First-principles data

| compound | system | theory | remark | quadrupole coupling C_Q of ⁶⁷Zn [MHz] |
|---|---|---|---|---|
| Ga-Zn-O in the amorphous phase (Ga:Zn at. ratio 1:5) | Zn atom (bonded to 4 O; 3.09 Å from the defect) at an O vacancy holding one H (charge +1; as H on metal; the missing O was bonded to 1 Ga and 3 Zn; nearest metals Zn at 1.9 Å, Ga at 2.0 Å, Zn at 2.0 Å, Zn at 2.4 Å and Zn at 3.1 Å) | LAK on r2SCAN geometries | such values missed their lab check; a learned potential made the glass | 19.5 |
| In-Zn-O in the amorphous phase (In:Zn at. ratio 1:5) | Zn atom (bonded to 4 O; 2.69 Å from the defect) at an O vacancy holding two H (charge +2; as one H on metal and a hydroxyl; the missing O was bonded to 2 In and 2 Zn; nearest metals Zn at 1.8 Å, In at 2.4 Å, In at 2.4 Å, Zn at 2.8 Å and Zn at 3.6 Å) | HSE06 on r2SCAN geometries | such values missed their lab check; a learned potential made the glass | -28.2 |
| amorphous Ga-Zn oxide (Ga:Zn = 1:2) | Zn atom (bonded to 5 O; 3.93 Å from the defect) at an O vacancy (charge 0; the missing O was bonded to 1 Ga and 2 Zn; nearest metals Ga at 1.5 Å, Zn at 1.5 Å, Zn at 1.9 Å, Ga at 3.0 Å and Zn at 3.3 Å) | HSE06 on r2SCAN geometries | such values missed their lab check; a learned potential made the glass | 28.3 |
| amorphous In-Zn oxide (In:Zn = 1:2) | Zn atom (bonded to 4 O; 3.61 Å from the defect) at interstitial H (charge -1; as H on metal; nearest metals Zn at 1.7 Å, Zn at 1.8 Å, In at 2.9 Å, Zn at 3.0 Å and Zn at 3.2 Å) | LAK on r2SCAN geometries | such values missed their lab check; a learned potential made the glass; usually not the lowest form at this charge | -15.2 |